When KZnAs (P63/mmc) is calculated with hybrid DFT (HSE06), the computed Eg^dir is 1.24 eV.
We ran r2SCAN+rVV10 on a (001)-oriented GaY2 surface (Pnma) and found that its surface energy is 1.28 J m-2.